Computed values

[HSE06 on r2SCAN geometries] non-crystalline In–Ga–Zn oxide with [In]:[Ga]:[Zn] = 5:1:3, O atom (bonded to 2 In, 1 Ga and 1 Zn; 2.83 Å from the defect) at interstitial H (charge -1; as a hydroxyl; nearest metals Ga at 2.4 Å, In at 2.4 Å, In at 2.7 Å, Ga at 2.9 Å and In at 2.9 Å) (remark: such values missed their lab check; a learned potential made the glass; the structure isn't a minimum in HSE06; metals trap two of the electrons, and in HSE06 such forms are almost never as stable as charge +1; includes a lasting rearrangement of the glass): electric quadrupole coupling constant C_Q of the O-17 nucleus = 4.29 MHz
[r2SCAN+rVV10//rev-vdW-DF2] loss of one Br atom from adsorbed MoO₂Br₂ to the Mo(110) surface, leaving MoO₂Br* and Br*, at an oxygen precoverage of 10.7 atoms per nm², 1.12 nm² cell (remark: this method puts whole depositions too far uphill; the layer rearranges into a higher form than its reference, and a lower one may exist; it may split as it lands; the layer has a lower arrangement that the search missed): ΔE_r (each adsorbed species calculated separately) = -0.57 eV